{"formula": "adsorbed Sn monomer at a type-B step (triangular microfacet) on Ag(111)", "xc": "RPBE", "remark": "the same calculation in r2SCAN+rVV10 missed its lab check on barriers; the adatom is metastable, as it's lower once it enters or rearranges the surface", "diffusion barrier for hops on the terrace above the step [eV]": 0.019, "diffusion barrier for hopping along the lower step edge [eV]": 0.267, "step-down diffusion barrier via the hopping mechanism, relative to the upper-edge site [eV]": 0.478, "EES (hopping), descent saddle relative to terrace saddle [eV]": 0.435, "interlayer diffusion barrier by the exchange (push-out) mechanism, from the upper step edge [eV]": 0.000, "ES barrier for descent by exchange, E_saddle(step) − E_saddle(terrace) [eV]": -0.043}
{"formula": "NbN", "sg": "P-6m2", "case": "Fe migration by the vacancy mechanism, on Nb's site, paired with a vacancy of Nb", "xc": "RPBE on r²SCAN geometries", "remark": "not checked against measurements; activation energies built on it missed their lab check", "Em in the (001) plane [eV]": 2.29, "upper-bound activation energy for migration in three dimensions [eV]": 3.33, "peak energy of the highest impurity–vacancy exchange step, measured from the most strongly bound impurity–vacancy pair [eV]": 1.44}
{"formula": "the reaction BH2OC(CH3)(CHC(CH3)(O))* → acac* + BH2* on Rh(100)", "case": "acac: acetylacetonate", "xc": "r²SCAN+rVV10//rev-vdW-DF2", "remark": "the same calculation in rev-vdW-DF2 missed its lab check; further bonds break past the saddle", "TS energy vs. gas-phase reactant [eV]": -1.99}
{"formula": "the reaction SiH4* → SiH3* + H* on Si-terminated NbSi2(10-12) precovered with 16.9 Nb per nm²", "case": "1.53 nm² cell", "xc": "r²SCAN+rVV10//rev-vdW-DF2", "remark": "the same calculation in rev-vdW-DF2 missed its lab check on clean surfaces' barriers; the surface itself rearranges; the layer rearranges into a lower form than its reference; an adsorbed state may be short-lived; it may split as it lands; counts from the reactant's rearranged layer; the layer is metastable", "reaction barrier measured from the adsorbed reactant [eV]": 0.02}
{"formula": "monoclinic HfO2", "case": "V_{O}–Sc_{Hf} complex, 4-coordinate O site, mean O–Hf bond length 2.20 Å, spin-only moments 1 μB (charge 0) and 0 μB (charge -1), charge 0 in a higher-lying local minimum", "xc": "r2SCAN", "remark": "such barriers missed their lab check, and real ones can be far lower", "classical electron capture barrier at charge 0 from the configuration coordinate diagram [eV]": 0.05, "Marcus electron-capture barrier, q = 0 [eV]": 0.05}
{"formula": "θ-Al2O3", "sg": "C2/m", "case": "N on O's site next to a vacancy of O, charge 0, spin 1/2, on the O site with 3 Al at a mean 1.83 Å and the O site with 4 Al at a mean 1.93 Å, about Cs symmetry, nucleus: O with 4 Al at 1.78 to 1.99 Å, 1.78 Å from the atom with the most spin", "xc": "r²SCAN on HSE06 geometries", "remark": "this charge is never the stable one; in a test radical the isotropic part was over 25% off the all-electron value", "a_iso(¹⁷O) [MHz]": -20.8, "¹⁷O anisotropic hfi parameter (A∥ − a)/2 [MHz]": -3.67}
{"formula": "monoclinic InGaZnO4", "sg": "No. 10", "case": "V_{Ga}–Al_{Zn} complex, ordered cations, spin moment of 1 μB in the -1 charge state and 0 μB in the -2 charge state", "xc": "r2SCAN", "remark": "one charge is never the lowest (negative U); the same atoms are lower as another defect; such barriers missed their lab check, and real ones can be far lower", "classical electron capture barrier at charge -1 from the configuration coordinate diagram [eV]": 0.22, "Marcus electron-capture barrier, q = -1 [eV]": 0.27, "Marcus barrier for valence-band hole capture by the -2 charge state [eV]": 0.03}
{"formula": "MgO", "case": "H_{i}–N_{O} complex, charge +1, spin 1/2, about Cs symmetry, nucleus: O with 6 Mg at 2.05 to 2.12 Å, 2.99 Å from the atom with the most spin, mean of 2 alike", "xc": "r²SCAN on HSE06 geometries", "remark": "in a test radical the isotropic part was over 25% off the all-electron value", "a_iso(¹⁷O) [MHz]": -0.72, "¹⁷O anisotropic hfi parameter (A∥ − a)/2 [MHz]": -2.50}
{"formula": "bare (10-10) β-Si3N4", "case": "surface N atom (bonded to 4 Si; 1.9 Å below the adsorbate-free surface's top heavy atom) beside intact adsorbed aniline, θ = 0.76 nm⁻²", "xc": "HSE06 ΔSCF on r²SCAN+rVV10 geometries", "remark": "its lab check passed, but had no case like this; at best metastable, as a reacted form is lower; a bond of the surface opens", "binding energy Eb of the nitrogen 1s level with respect to the vacuum level of the surface without adsorbates (calibrated to one measured line) [eV]": 404.30, "N 1s binding energy shift relative to the substrate peak [eV]": 0.71}
{"formula": "low-cristobalite SiO2(101) (single-silanol coverage: 4.9 nm⁻²)", "case": "band of the bend of CH bonded to two C and Hf (mixed with the C-C stretch of CH bonded to two C and Hf; the highest in wavenumber of 5 such; 4 modes per cell) at the reacting site after the step O-Hf(C5H5)2Cl* + H2O → O-Hf(C5H5)2(OH)* + HCl (earlier: HfCp2Cl2 binds at O-H and loses Cl as HCl), computational cell 1.6 nm² in area", "xc": "rev-vdW-DF2", "remark": "not checked against measurements; the product may have lower forms", "integrated IR absorption intensity per cell, polarised along the surface normal [km/mol]": 2.4}
{"formula": "wurtzite-structure GaN containing 37.5 at.% magnesium and 12.5 at.% tungsten relative to total cations", "case": "stress-free, one Ga24Mg18W6N48 SQS, most favourable unconstrained ferroelectric reversal path identified in a cell of 48 f.u.", "xc": "HSE06 on r²SCAN+rVV10 geometries", "remark": "not checked against measurements", "energy barrier for polarization reversal [meV per formula unit]": 58.9}
{"formula": "tetragonal (P42/nmc) Hf0.5Zr0.5O2 with Gd on 6.25% of the cation sites, Ge on 3.12% of the cation sites and compensating vacancies on 1.56% of the O sites", "case": "stress-free, one quasi-random Zr15Hf14Gd2GeO63 cell", "xc": "HSE06", "remark": "not checked against measurements", "⟨ε∞⟩": 4.53}
{"formula": "O vacancy with 2 N in place of 2 O beside it near the interface of orthorhombic Hf0.5Zr0.5O2(100) on amorphous SiO2", "case": "orthorhombic Hf0.5Zr0.5O2 side, distance to interface 1 = 0.3 Å", "xc": "HISS", "remark": "one site in one model; the defect moves or rebonds away from this site; includes a wider rearrangement of the stack; not checked against measurements", "passivation reaction energy (negative if exothermic) exchanging atoms with N2 molecules and O2 molecules (Fermi level at mid-gap of orthorhombic Hf0.5Zr0.5O2) [eV]": 6.45}
{"formula": "the gas-phase abstraction SiH(CH3)3 + Br → Si(CH3)3 + HBr", "xc": "r²SCAN-D4//ωB97X-D3(BJ)", "ΔH of reaction at 298 K [kJ/mol]": 12.1}
{"formula": "near-interface oxygen vacancy in the a-HfO2/a-SiO2 stack with 2 La substituted for 2 Hf next to the vacancy", "case": "z = 2.7 Å into amorphous HfO2, with z = 0 at interface 1", "xc": "TASK", "remark": "one site in one model; a metastable level in HSE06; the glass itself may hold the carrier; includes a wider rearrangement of the stack; involves a charge at which the stack's own anions bond to each other; the same calculation in HSE06 missed its lab check", "ε(+2/+1) − E_VBM, a-HfO2 [eV]": 0.68}
{"formula": "lanthanum and tantalum co-doped ZrO2, antipolar orthorhombic phase (Pbca), at 6.25% and 6.25% of cation sites, respectively", "case": "-2% biaxial strain relative to the polar phase's (001) plane, lowest-energy orientation for this phase, one Zr28La2Ta2O64 SQS cell", "xc": "r²SCAN+rVV10", "mean Bader charge on La atoms [e]": 2.15, "mean Bader charge on Zr atoms [e]": 2.69, "mean Bader charge on Ta atoms [e]": 3.04, "mean Bader charge on O atoms [e]": -1.34}
{"formula": "amorphous Ga-Zn oxide (Ga:Zn = 1:1)", "case": "O atom (bonded to 1 Ga and 3 Zn; 2.65 Å from the defect) at an O vacancy holding one H (charge -1; as H on metal; the missing O was bonded to 2 Ga and 1 Zn; nearest metals Ga at 1.4 Å, Ga at 2.0 Å, Zn at 2.0 Å, Ga at 3.3 Å and Ga at 3.5 Å)", "xc": "LAK on r²SCAN geometries", "remark": "such values missed their lab check; a learned potential made the glass; metals trap two of the electrons; includes a lasting rearrangement of the glass", "C_Q(¹⁷O) [MHz]": 2.01}
{"formula": "loss of H⁺ from the neutral complex [WO(C6H4O2)(C6H5O2)(OH)] to give [WO(C6H4O2)2(OH)]⁻ in water", "case": "ligand, in any protonation state: catecholate", "xc": "PBE0-D3(BJ)/SMD//B3LYP-D4 with 12 explicit outer waters", "remark": "the same calculation in ωB97M-V/SMD missed its lab check; the method's mean absolute error on like measurements is 2.2 log units", "acid ionization constant (pK_a) at 25 °C": 2.1}
{"formula": "bare Al(111)", "case": "ordered monolayer of the carboxylic acid C13H10O2 (R-COOH → RCOO* + ½ H2, R = biphenyl-4-yl), 3.63 molecules per nm², 1 per cell", "xc": "rev-vdW-DF2", "remark": "not checked against measurements", "WF of the uncoated surface [eV]": 4.25}
{"formula": "CO2* → CO* + O* on Ir(211) at a CO precoverage of 7.3 nm⁻²", "case": "slab area 1.09 × 10⁻¹⁴ cm² per cell", "xc": "r²SCAN+rVV10//rev-vdW-DF2", "remark": "not checked against measurements; the layer rearranges into a lower form than its reference; the layer rearranges into a higher form than its reference, and a lower one may exist; the layer has a lower arrangement that the search missed", "energy change of the surface reaction, each species adsorbed on its own [eV]": -0.52}
{"formula": "amorphous Ti38B25N37 with one Ti atom replaced by In", "case": "mean across local environments, one per site", "xc": "PBEsol on r²SCAN geometries", "remark": "not checked against measurements; a learned potential made the glass", "E_sub (vs. bulk In and bulk Ti) [eV]": 4.40}
{"formula": "amorphous mixed oxide of indium, gallium and zinc in the atomic proportions 3:1:1", "case": "O atom (of those within 4 Å) whose 1s level changes most at interstitial H (charge -1)", "xc": "r²SCAN ΔSCF", "remark": "not checked against measurements; a learned potential made the glass; some sites aren't minima in HSE06; some sites include a lasting rearrangement of the glass; most sites probably have a lower form", "O 1s binding energy shift scatter (1σ, 32 sites) [eV]": 0.40}
{"formula": "single N adatom on monolayer MoSe2", "xc": "PBEsol", "remark": "not checked against measurements; the adatom is metastable, as it's lower once it enters or rearranges the surface", "E_ads (vs. isolated atom, negative = bound) [eV]": -2.601}
{"formula": "the reaction SiN(CH3)2* → N(CH3)2* + Si* on Ni/Si-terminated NiSi(010) (axes b < a < c)", "xc": "optB88-vdW//rev-vdW-DF2", "remark": "not checked against measurements", "energy change of the surface reaction, each species adsorbed on its own [eV]": 0.11}
{"formula": "Ga-As scission by HOAc (aqueous, GaAs modeled as the cluster Ga(OH)2(H2O)-AsH2)", "case": "plus 3 explicit H2O, etchant conc. 1 M, route beginning with attachment of the incoming group to the metal", "xc": "ωB97M-V/SMD//B3LYP-D4", "remark": "this method missed its lab check; the metal has fewer neighbors than in many solids, so may react far more easily than its film; the metal may hold too few waters; ωB97M-V's barriers on metals are below measured ones", "gas-phase electronic contribution to ΔG‡ at 25 °C [kJ/mol]": 104.1, "continuum solvation component of the Gibbs free energy barrier at 25 °C [kJ/mol]": -13.8, "ZPE contribution to ΔG‡ at 25 °C [kJ/mol]": -15.1, "thermal enthalpy component of the free energy barrier at 25 °C [kJ/mol]": -2.0, "entropic component of the activation free energy (−TΔS, 25 °C) [kJ/mol]": 4.2}
{"formula": "shorted FeCAP made of (001)-oriented Pca21 Hf0.5Zr0.5O2 and (111)-oriented, titanium-terminated TiN electrodes", "case": "8 cation planes thick, ordered alloy, rock-salt TiN strained to fit the film, abrupt single-domain model, polarization counted from cubic fluorite, with Zr in place of all the outermost cations at its top interface", "xc": "r²SCAN+rVV10", "remark": "not checked against measurements; electrons in the film probably pin an interface's barrier; such voltages were far off in lab checks, mostly with the wrong sign", "built-in bias Vbi (TE minus BE electron barrier, D = 0) [V]": 0.05}
{"formula": "beta-Ga2O3", "sg": "C2/m", "case": "Al on Ga's site next to In on Ga's site, charge 0, on the Ga site with 6 O at 1.94 to 2.07 Å, atom: O with 1 Ga at 1.83 Å, 1 Al at 1.86 Å and 1 In at 2.10 Å, 1.9 Å from the defect", "xc": "HSE06 ΔSCF on r²SCAN geometries", "remark": "such values missed their lab check", "O 1s binding energy shift with respect to the corresponding site in the pristine bulk [eV]": -0.15, "O 1s core-level binding energy shift relative to the average over O sites in the perfect crystal [eV]": -0.38}
{"formula": "hexagonal GaS", "sg": "No. 194", "case": "β-GaS structure, uniaxial tensile stress along [0001]", "xc": "r²SCAN+rVV10", "remark": "the structure may change to another form before the highest stress", "σ_true at 4.4% tensile strain [GPa]": 1.00, "σ_true at 5% tensile strain [GPa]": 1.01, "σ_true at 5.6% tensile strain [GPa]": 1.13, "σ_true at 6.2% tensile strain [GPa]": 1.18, "σ_true at 6.7% tensile strain [GPa]": 1.18, "σ_true at 7.5% tensile strain [GPa]": 1.18}
{"formula": "tetragonal YPt2Si2", "sg": "No. 139", "xc": "LAK", "remark": "not checked against measurements; the lattice has imaginary phonons at 295 K in one or more functionals", "ballistic-limit conductance per cross-sectional area, current crossing the (001) plane [×10¹⁵ S/m²]": 0.727, "ballistic-limit conductance per cross-sectional area, current crossing the (100) plane [×10¹⁵ S/m²]": 0.619, "ballistic-limit conductance per cross-sectional area, current crossing the (110) plane [×10¹⁵ S/m²]": 0.602, "ballistic-limit conductance per cross-sectional area, current crossing the (101) plane [×10¹⁵ S/m²]": 0.654, "ballistic-limit conductance per cross-sectional area, current crossing the (111) plane [×10¹⁵ S/m²]": 0.623, "⟨G/A⟩ in the ballistic limit, averaged over all plane normals [×10¹⁵ S/m²]": 0.668}
{"formula": "bare (110) surface of RuAl", "case": "ordered monolayer of the thiol C4H10S (R-SH → RS* + ½ H2, R = butyl)", "xc": "BEEF-vdW on rev-vdW-DF2 geometries", "remark": "not checked against measurements; r2SCAN+rVV10's magnetism here may be an artefact; a small difference, which magnifies errors", "incremental reaction energy per added molecule (3.19 → 3.99 nm⁻², negative if exothermic) [eV]": -2.4, "incremental reaction energy per added molecule (3.99 → 5.32 nm⁻², negative if exothermic) [eV]": -1.1}
{"formula": "reaction W(C6H6)2(g) + 6 H2O(g) → W(s) + C6H6(g) + 6 CO(g) + 9 H2(g)", "xc": "RPBE//rev-vdW-DF2", "remark": "this method missed its lab check, putting depositions too far uphill", "ΔE_elec of reaction [eV]": 6.43, "reaction free energy ΔG(T = 200 °C, pi = 1 bar for each gas) [eV]": -1.30, "reaction free energy ΔG(T = 300 °C, pi = 1 bar for each gas) [eV]": -2.51, "reaction free energy ΔG(T = 400 °C, pi = 1 bar for each gas) [eV]": -3.75}
{"formula": "GaSb (space group F-43m) doped with Sn to 1.1×10²¹ cm⁻³ (6.25% substitution of Ga)", "case": "periodic doping, neutral charge state, lattice vectors held at pristine r2SCAN+rVV10 values, SOC off", "xc": "LAK on r²SCAN geometries", "remark": "not checked against measurements; the sampled k-points may miss some valleys", "penetration of the Fermi level into the conduction band [eV]": 0.531}